First-principles data

r2SCAN gives a 2D sheet of ordered GaSe0.5S0.5 [P3m1] (3L) (remark: doubtful) an E_vac − E_CBM of 3.9 eV.
r2SCAN predicts that the (010) surface of Sn4GeS3Te2 [R3m] (6.2 Å film) has an E_vac − E_CBM of 4.1 eV.
LDA gives the (11-20) surface of CdSiAs2 [R3m] (4.2 Å film) an E_vac − E_CBM of 4.5 eV. In experiments on CdSiAs2 (chalcopyrite, I-42d), the electron affinity is 3.85 eV.
PBE gives a (11-20) slab of Na3ClI2 [P-3m1] (d_slab = 6.6 Å) an E_vac − E_CBM of 2.5 eV.
WC predicts that a (11-20) slab of ordered ZnSe0.4Te0.6 [R3m] (d_slab = 4.3 Å) has an E_vac − E_CBM of 2.9 eV.
r2SCAN+D4 predicts that the (110) surface of KI [Pm-3m] (9.2 Å film) has an E_vac − E_CBM of 1.5 eV. Measurements on KI (Fm-3m) find an electron affinity of 1.1 eV.
HSE06@PBE predicts that a (010) slab of LiSbSe2 [Cm] (d_slab = 11.4 Å) has an E_vac − E_CBM of 4.1 eV.
PBEsol gives a (110) slab of rutile tin dioxide (d_slab = 10.1 Å) an E_vac − E_CBM of 6.5 eV. When SnO2 (P42/mnm) is measured, the electron affinity is 4.8 eV.
PBE0@PBE gives a (110) film of BP (about 11 Å thick) an E_vac − E_CBM of 4.6 eV.
HSE06@PBE predicts that the (11-20) surface of KMgAs [P63mc] (4.5 Å film) has an E_vac − E_CBM of 1.8 eV.
r2SCAN predicts that a (11-20) slab of B2NP [P3m1] (d_slab = 7.2 Å) has an E_vac − E_CBM of 3.8 eV.
LAK predicts that the (100) surface of SnHfO4 [Cmmm] (10.2 Å film) has an E_vac − E_CBM of 5.8 eV.
PBE predicts that a (100) slab of Hg2ZnTe3 [Imm2] (d_slab = 9.1 Å) has an E_vac − E_CBM of 4.2 eV.
HSE06+D3(BJ) gives a sheet of AlCl3 an E_vac − E_CBM of 2.0 eV.
PBEsol predicts that a (010) slab of ordered In0.25Ga0.5Al0.25P [Cm] (d_slab = 7.8 Å) has an E_vac − E_CBM of 3.9 eV.
HSE06@PBE predicts that a (001) slab of rock-salt magnesium sulfide (d_slab = 5.2 Å) has an E_vac − E_CBM of 2.1 eV.
HSE06@PBE predicts that a (001) slab of rock-salt silver bromide [Fm-3m] (d_slab = 5.8 Å) has an E_vac − E_CBM of 4.2 eV. As measured, AgBr (Fm-3m) has an electron affinity of 3.5 eV (approximate value).
PBEsol gives the (111) surface of vacancy-ordered double perovskite Cs2PbCl6 [Fm-3m] (18.8 Å film) an E_vac − E_CBM of 5.5 eV.
LDA gives a 2D sheet of MnBi2Se2Te2 [R-3m] (2L) an E_vac − E_CBM of 4.2 eV.
vdW-DF-cx predicts that a (100) slab of ordered AlP0.6As0.4 [Imm2] (d_slab = 5.9 Å) has an E_vac − E_CBM of 5.2 eV.
r2SCAN gives the (11-20) surface of GaAlPAs [P3m1] (3.9 Å film) an E_vac − E_CBM of 3.7 eV.
BLYP predicts that a (100) slab of KMgBi [P4/nmm] (d_slab = 7.3 Å) has an E_vac − E_CBM of 2.6 eV.
r2SCAN predicts that the (100) surface of LiInO2 [I41/amd] (10.8 Å film) has an E_vac − E_CBM of 3.2 eV.
HSE06@PBE gives a 2D sheet of monoclinic gallium telluride (1 monolayer) (remark: doubtful: the k-mesh, or the interpolation on it, may be too coarse) an E_vac − E_CBM of 3.5 eV.